compound; space group; functional; result
Cu3Sn; No. 194; PBEsol+D3; electronic density of states near the Fermi level (within about 0.4 eV) 0.283 states/eV per atom
Mo2Cu3Ni3; No. 187; MS-B86bl; electronic density of states near the Fermi level (within about 0.4 eV) 1.117 states/eV per atom
1T-TaSe2; No. 164; r2SCAN+D3(BJ); E_f -0.9 eV/atom
Zr3Cd; Pm-3n; r²SCAN; electronic density of states near the Fermi level (within about 0.4 eV) 0.915 states/eV per atom